First-principles data

W₃Se₂Te₄ [P3m1] by rev-vdW-DF2 → mean electron mass 0.45 electron masses